V_O near the SiO2/Si0.75Ge0.25(001) interface, Si0.75Ge0.25 strained to Si, 0.1 Å into the amorphous SiO2 from interface 1, total charge +1, reaction: Si-H-Si → Si-Si + H on a nearby anion by DFT (r2SCAN) (remark: one path at one site in one model; more than one step, with one saddle converged; not checked against measurements) → forward barrier 1.87 eV, reverse barrier 1.04 eV
Ga dangling bond backed by two As atoms and one O atom near the Al2O3 interface with the cation-terminated (001) face of In0.5Ga0.5As, 0.5 Å into the In0.5Ga0.5As from interface 2, the lower cation-terminated (001) face of In0.5Ga0.5As against Al2O3, total charge 0, reaction: among the atoms of Ga-H + H′2, a step that breaks In-H and H-H and forms Ga-H, In-O and H-H by DFT (r2SCAN) (remark: one path at one site in one model; a more direct path may be much lower; the reactants have a lower arrangement; not checked against measurements) → forward barrier 0.22 eV